Computed values

Compound; Symmetry; System; Method; Remark; Result
Ac2SiBr2; -; Si(Br)^{×} center in a sheet, 35-atom cell; HISS; doubtful: the k-mesh, or the interpolation on it, may be too coarse; calculated widest gap near the Fermi level 0.775 eV
Co4ScLa3Ge2Si2; No. 107; -; DFT-r2SCAN; -; bulk modulus 57 GPa
AgAu3Hg4S4; P-1; -; DFT-PBEsol; -; volume 23.6 Å³/atom
GaAl2P2As; No. 44; (010) face, 7.8 Å film; GLLB-SC; -; calculated band gap 2.35 eV
SnSi3C; No. 160; V(Si)^{×} center (site 6 of 6), 40-atom cell; r2SCAN+SOC; -; density of states within about 0.4 eV of the Fermi level 0.135 states/eV per atom
CaSr7Sb2As2; No. 5; middle pair; rev-vdW-DF2; doubtful: it includes the strain energy of another functional's geometry; interaction energy of the pair (negative for attraction) -0.013 eV
Al4Ni3Pt; No. 139; (100) face, 8.2 Å film; DFT-r2SCAN; -; "mean distance to the nearest neighbour 2.452 Å; distance between the film's outermost nuclei 6.331 Å; shortest distance between two atoms 2.367 Å"
Ce2O2S; No. 164; (11-20) face, 3.9 Å film; PET-OMat-S (machine-learned potential); -; surface energy 0.79 J/m2
IrLi2Si3; No. 194; (10-10) face, 4.3 Å film; vdW-DF2; -; work function 4.19 eV
MgFe3C; R-3m; -; vdW-DF2; -; "density of states within about 0.4 eV of the Fermi level 0.929 states/eV per atom; spin polarisation near the Fermi level -39.33 %; largest spin moment on one atom 1.355 μB"
BiPd2Ca2; No. 15; -; DFT-PBEsol; -; bulk modulus 65 GPa
Cu3Co2Zr3; No. 157; C(i)^{×} center, 24-atom cell, from the pure elements; DFT-HSE06; doubtful: it includes the strain energy of another functional's geometry; formation energy 0.44 eV
Cd5B3O9Cl; No. 8; V(B)^{×} center (site 1 of 2), 36-atom cell, from the pure elements; DFT-PBEsol; -; formation energy 9.60 eV
Ni2Mo3W3; No. 99; Ni(Mo)^{×} center (next to 6 Mo, 4 Ni and 2 W), 32-atom cell; TASK; -; density of states within about 0.4 eV of the Fermi level 0.771 states/eV per atom
Sn4SeS3Te4; No. 8; -; vdW-DF3-opt2; doubtful: it includes the strain energy of another functional's geometry; formation energy -0.27 eV/atom
Ga7Te10; R32; Ag substituting for Te (site 2 of 5), 1 in 20; DFT (LDA); doubtful: it includes the strain energy of another functional's geometry; substitution energy 1.81 eV